Ge substituting for Cu at the coincidence interface of Al-terminated θ-CuAl2(001) with two sheets of graphene, one solute atom per 1.08 nm², matched at 3:20 surface cells, rotated by 15°, graphene strained by 3.5% and -0.4% / r²SCAN+rVV10 (remark: not checked against measurements; an idealized interface, with no sites tried inside the graphene) / E_seg,FS (substitutional site in bulk CuAl2, solute on the CuAl2 fracture surface, negative if favourable): -0.36 eV
Ti substituting for Al at the coincidence interface of Al-terminated θ-CuAl2(001) with Ti(0001), solute coverage 1 atom per 1.08 nm², 3:15 coincidence cell, 15° rotation, Ti strained 0.1% and -3.6% / r2SCAN meta-GGA (remark: not checked against measurements; an idealized interface, with no sites tried inside the Ti; the partner has distorted; the host has moments that may be an artifact; the interface was relaxed in a higher electronic state; the conductor would break within itself first; the fracture surfaces are metastable) / E_seg,FS (substitutional site in bulk CuAl2, solute on the CuAl2 fracture surface, negative if favourable): 0.08 eV